Calculated properties

[DFT (PBEsol)] Al5 As4 Sb1 (space group No. 44): min. optical phonon freq. at Γ (imag. as negative) = 60.33 1/cm
[rMS-RPBEl] GaAlN2 (space group P4/mmm), +1% biaxial strain in the (100) plane: mean atomic volume = 9 A^3/atom
[DFT (PBEsol)] Al2 Pd1 (space group No. 139): enthalpy of formation = -0.6 eV/atom
[r2SCAN meta-GGA] Pb3 Se6 Sn2 (space group No. 5): enthalpy of formation = -0.5 eV/atom
[HSE06 hybrid DFT] Al4 As4 Cd1 S1 (space group No. 160): calculated electronic band gap = 2.3 eV
[r2SCAN meta-GGA] CsZnI3 (space group Cmc21), at 6 GPa: min. optical phonon freq. at Γ (imag. as negative) = 18.90 1/cm, direction-averaged optical dielectric constant = 4.431, zero-frequency electronic refractive index (directional average) = 2.105
[HSE06 hybrid DFT] Be4 Na1 P3 (space group No. 166), lattice fixed to that of NaBe4As3: calculated electronic band gap = 1.5 eV
[r2SCAN meta-GGA] SrAuGe3 (space group I4mm): electronic density of states near the Fermi level (within about 0.2 eV) = 0.225 states/eV per atom, intraband plasma frequency ωp (isotropic average) = 5.070 eV, Drude ħω_p (ab-plane component) = 5.981 eV, ωp ∥ c = 2.362 eV, (ρλ)_avg over directions = 20.02 10⁻¹⁶ Ω m², ab-plane ρ × λ = 14.76 10⁻¹⁶ Ω m²
[HSE06 hybrid DFT] Cd1 Sn1 Te4 Zn2 (space group No. 82), -1.5% uniaxial deformation along [001]: min. optical phonon freq. at Γ (imag. as negative) = 32.44 1/cm
[HSE06 hybrid DFT] Au2 In1 Pd1 (space group No. 123): electronic density of states near the Fermi level (within about 0.2 eV) = 0.380 states/eV per atom, mean magnitude of the group velocity on the Fermi surface = 8.082 10⁵ m/s, G_Hill = 25.17 GPa, Young's modulus (Voigt–Reuss–Hill average) = 71.15 GPa, C11 = 158.1 GPa, C12 = 135.7 GPa
[revTPSS] C1 Zr1 (space group No. 191): electronic density of states near the Fermi level (within about 0.2 eV) = 0.485 states/eV per atom
[SOGGA11] Nb4Rh (space group I4/m): mean atomic volume = 17 A^3/atom